According to r2SCAN meta-GGA, In3Rh2Ti3 (No. 189) has a modulus of rigidity of 63 GPa and a tensile modulus of 163 GPa. According to r2SCAN meta-GGA, BaPd2Sb2 (I4/mmm) (no spin) has a modulus of rigidity of 16 GPa and a tensile modulus of 44 GPa. At the r2SCAN meta-GGA level, Mo2CH (No. 194) (non-spin-polarized) shows a modulus of rigidity of 142 GPa and a tensile modulus of 367 GPa. According to r2SCAN meta-GGA, ZnCoGe (No. 44) has a modulus of rigidity of 64 GPa and a tensile modulus of 166 GPa. At the r2SCAN meta-GGA level, NaGaH4 (P3121) shows a modulus of rigidity of 9 GPa and a tensile modulus of 22 GPa. According to r2SCAN meta-GGA, CuBO2 delafossite has a modulus of rigidity of 83 GPa and a tensile modulus of 226 GPa. At the r2SCAN meta-GGA level, OsZrSi (No. 189) shows a modulus of rigidity of 119 GPa and a tensile modulus of 304 GPa. At the DFT (PBE) level, Zn8La3 (No. 71) shows a modulus of rigidity of 16 GPa and a tensile modulus of 44 GPa. According to r2SCAN meta-GGA, GdBO3 (No. 11) has a modulus of rigidity of 37 GPa and a tensile modulus of 101 GPa. At the r2SCAN meta-GGA level, TiTaGaC (R3m) shows a modulus of rigidity of 102 GPa and a tensile modulus of 257 GPa. At the r²SCAN+rVV10 level, Bi2MgSrCs2 (No. 72) shows a modulus of rigidity of 8 GPa and a tensile modulus of 21 GPa. According to r²SCAN+rVV10, Hg2TiSe2 (P-3m1) has a modulus of rigidity of 15 GPa and a tensile modulus of 39 GPa. At the r2SCAN meta-GGA level, W3HfO8 (No. 6) (non-spin-polarized) shows a modulus of rigidity of 111 GPa and a tensile modulus of 284 GPa. According to DFT (PBE), SnV4C3 (No. 194) has a modulus of rigidity of 99 GPa and a tensile modulus of 256 GPa. According to DFT (PBE), ZnIrOsTa (No. 216) has a modulus of rigidity of 115 GPa and a tensile modulus of 300 GPa. According to r2SCAN meta-GGA, PbSr3N (No. 221) has a modulus of rigidity of 27.3 GPa and a tensile modulus of 68 GPa. At the r2SCAN meta-GGA level, Cr2Ce3N6 (No. 139) shows a modulus of rigidity of 96 GPa and a tensile modulus of 243 GPa. According to r²SCAN+U, VAl2BeO6 (No. 2) has a modulus of rigidity of 112 GPa and a tensile modulus of 284 GPa. At the DFT (PBE) level, Ni4LaB4 (No. 86) shows a modulus of rigidity of 73.6 GPa and a tensile modulus of 194 GPa. At the r2SCAN meta-GGA level, Be11Fe6Y2 (No. 166) (non-spin-polarized) shows a modulus of rigidity of 86 GPa and a tensile modulus of 214 GPa. At the r2SCAN meta-GGA level, Al2Ca3As4 (No. 15) shows a modulus of rigidity of 34 GPa and a tensile modulus of 85 GPa. According to r2SCAN meta-GGA, L12 Tl3Y has a modulus of rigidity of 17 GPa and a tensile modulus of 46 GPa. According to r2SCAN meta-GGA, ReV6Sb (No. 200) has a modulus of rigidity of 86 GPa and a tensile modulus of 227 GPa. According to r2SCAN meta-GGA, Zn2Mn6N (No. 139) has a modulus of rigidity of 29 GPa and a tensile modulus of 77 GPa.